SrCa2LaNi [P4/mmm] was studied in r²SCAN, where its unit cell dimension a equals 5.850 Å and its length of lattice vector c equals 5.329 Å. Within HSE06, neutral interstitial Fr (Fr(i)) in FrMnSb [P4/nmm] (24-atom cell) (remark: doubtful: the moment doesn't fit the electron count, so bands are partly filled on this k-mesh) is found to have a calculated maximum bandgap in the neighbourhood of the Fermi energy of 1.034 eV, a calculated E_LUMO − E_HOMO of 0.000 eV, a net spin magnetic moment per cell of 0.501 μ_B and a maximum site-projected spin moment of 4.412 μ_B. Within r²SCAN, the (100) surface of Ba2Cu2O3 [C2/m] (6.5 Å film) is found to have an ionization energy of 3.43 eV. Within HSE06, As substituting for Si (As(Si)) in Y5Si3 [P63/mcm] (1 in 12) is found to have a substitution energy E_sub of -1.34 eV. The neutral F interstitial (F(i)) in Na3BS3 [C2/c] (28-atom cell) was studied in PBEsol (remark: doubtful), where its net spin magnetic moment per cell equals 0.133 μ_B and its maximum site-projected spin moment equals 0.105 μ_B. Within HSE06+D3(BJ), Sb substituting for Se (Sb(Se)) (site 8 of 9) in Nb4MoSSe9 [R3m] (11.1% Sb) (remark: doubtful) is found to have a net spin magnetic moment per cell of 2.861 μ_B. Within SOGGA, a (10-10)-oriented ZrNiAuAl surface [P-3m1] (14.7 Å film) is found to have a density of states within about 0.2 eV of the Fermi energy of 0.645 states/eV per atom. Within PBEsol, S substituting for Cl (S(Cl)) in a sheet of TeAsCl (1 in 12) (remark: doubtful) is found to have a vacuum work function of 5.27 eV. Within PBEsol, the (10-10) surface of Y3GeTe2 [P-3m1] (11.0 Å film) is found to have a vacuum work function of 3.40 eV. A neutral Sn vacancy (V(Sn)) (next to 4 Si) in Si2GeSn [P3m1] (36-atom cell, from the pure elements) was studied in OFR2 (remark: doubtful: it includes the strain energy of another functional's geometry), where its E_form equals 2.85 eV. Within HSE06, a neutral Ta vacancy (Vac(Ta)) (16-fold site) in Ta12V [R-3m] (52-atom cell) is found to have a density of states within about 0.4 eV of the Fermi energy of 0.736 states/eV per atom. Within BLYP, Sc3Sn [Pm-3m] is found to have a volume per atom of 23.7 Å3/atom. Sr2LaFeO6 [Fm-3m] was studied in PBEsol (remark: not the ground state), where its magnetic moment equals 0.30 μB per atom. TiNi4P2 [P42/mnm] was studied in r2SCAN+rVV10, where its formation enthalpy equals -0.74 eV atom⁻¹. a (0001)-oriented VIr3 surface [P63/mmc] (8.6 Å film) was studied in PBEsol, where its density of states within about 0.2 eV of the Fermi energy equals 0.837 states/eV per atom. a (11-20)-oriented NbW2AlN4 surface [P3m1] (7.5 Å film) was studied in r2SCAN+SOC, where its density of states within about 0.2 eV of the Fermi energy equals 0.181 states/eV per atom.